| Formula | Case | Method | Remark | Binding energy (positive if bound) relative to interstitial H 3.2 Å into the amorphous SiO2 (Fermi level at the VBM of monoclinic HfO2) [eV] |
|---|---|---|---|---|
| oxygen vacancy with an added hydrogen atom near the interface of monoclinic HfO<sub>2</sub>(001) deposited on amorphous SiO<sub>2</sub> | depth in a-SiO<sub>2</sub> = 2.0 Å, relative to interface 1 | HSE06 | one site in one model; the passivant doesn't stay bonded at the defect; includes a wider rearrangement of the stack; not checked against measurements | -0.58 |